{"formula": "PdMnSr4O6", "sg": "C2/m", "xc": "HSE06", "remark": "doubtful", "bulk modulus B [GPa]": 100}
{"formula": "Zr5MoSi4", "sg": "P4/m", "xc": "r²SCAN", "room-temperature resistivity [μΩ cm]": 21}